| Crystal | Space group | Functional | Calculated bandgap [eV] |
|---|---|---|---|
| MgPo | No. 216 | PBEsol | 1.09 |